Calculated properties

Compound, Case, Functional, Remark, Thermodynamic transition level (+4/+3) with respect to the valence band maximum of orthorhombic Hf₀.₅Zr₀.₅O₂ [eV]
O vacancy with added N near the interface of orthorhombic Hf0.5Zr0.5O2(100) on amorphous SiO2, "in orthorhombic Hf₀.₅Zr₀.₅O₂, 0.3 Å from interface 1", HSE06, one site in one model; the passivant doesn't stay bonded at the defect; includes a wider rearrangement of the stack; this method missed its lab check, 1.65